{"compound": "beta-cristobalite SiO2", "space_group": "I-42d", "system": "under 8 GPa", "method": "GW (G0W0@PBE)", "calculated electronic band gap [eV]": 9.65, "experimental value": "SiO2 (phase not stated) at ambient pressure: band gap 9.0 eV (indirect)"}
{"compound": "ZrB2", "space_group": "P6/mmm", "system": "cell parameters taken from TaB2", "method": "DFT (r2SCAN)", "electrical resistivity at 300 K [uOhm cm]": 3.4, "experimental value": "unstrained ZrB2 (AlB2 type, P6/mmm): resistivity 9.2 μΩ cm (293 K)"}
{"compound": "L12 Pt3Cu", "space_group": "Pm-3m", "method": "DFT (PBEsol)", "electron-phonon coupling constant λ": 0.327, "mean free path le of conduction electrons at room temperature [nm]": 10.63}
{"compound": "WMoN", "space_group": "R3m", "method": "DFT (PBEsol)", "resistivity–mean free path product in the basal plane [10⁻¹⁶ Ω m²]": 9.385, "ρλ along the c-axis [10⁻¹⁶ Ω m²]": 12.76}